First-principles data

When a three-coordinated Si dangling-bond site (all three neighbours O) near the interface of SiO2 on a Si(001) substrate, interface model 2 (2.6 Å into the amorphous SiO2 from interface 1, total charge 0, reaction: Si-H + NH3 → Si-NH2 + H2) is calculated with RPBE (remark: one path at one site in one model; not checked against measurements), the forward activation energy is 2.39 eV, the reverse reaction barrier is 2.28 eV and the energy difference between final and initial states, E_f − E_i is 0.12 eV.

When model 2 of the a-SiO2/a-InGaZnO4 interface with a nearby oxygen vacancy (6.6 Å into the amorphous InGaZnO4 from interface 1, total charge +2, reaction: H in the O vacancy + H on a nearby anion → the vacancy + H2) is calculated with hybrid DFT (HSE06) (remark: one path at one site in one model; the reactants have a lower arrangement; not checked against measurements), the forward activation energy is 1.46 eV.

When a trivalent silicon defect bonded to three carbon atoms near the interface of SiO2 on the polar faces of 4H-SiC (0.8 Å into the 4H-SiC from interface 1, the Si face, (0001), of 4H-SiC against SiO2, total charge 0, reaction: Si-Cl + H2O → Si-OH + HCl) is calculated with r2SCAN+rVV10 (remark: one path at one site in one model; an end point may not be fully relaxed; not checked against measurements), the forward activation energy is 1.49 eV.

We ran HISS on a Si dangling bond (backed by two O and one Si) near the interface of SiO2 on Si0.75Ge0.25(110) strained to Si (1.4 Å into the amorphous SiO2 from interface 1, total charge 0, reaction: Si• + HF → Si-F + H) (remark: one path at one site in one model; not checked against measurements) and found that its forward activation energy is 0.95 eV, its reverse reaction barrier is 2.01 eV and its energy difference between final and initial states, E_f − E_i is -1.06 eV.